Crystal & System & Method & Remark & Solute segregation energy to the free TiN fracture surface relative to a substitutional site in bulk W (negative if bound) [eV] \\
\hline
Ta at the coincidence interface of W(001) with TiN(001) & one solute atom per 0.80 nm², matched at 8:9 surface cells, rotated by 45°, TiN strained by -0.2% and -0.2% & DFT (r2SCAN) & not checked against measurements; an idealized interface, with no sites tried inside the TiN & 4.64 \\